Simulation summary

| Crystal | Symmetry | Functional | Clamped-ion permittivity ε_∞ computed with the r2SCAN functional |
|---|---|---|---|
| Ba2SiB2F14 | P1 | r2SCAN | 2.08 |